Compound  Symmetry  Functional  Result
Ag5Ba2Pd5  No. 47  DFT (r2SCAN)  width of hyperbolic range 0.00 eV; mean interband ε2 from 800 to 2500 nm 15
AgPd8Pt2  No. 12  DFT (r2SCAN)  net magnetic moment 0.29 μB/atom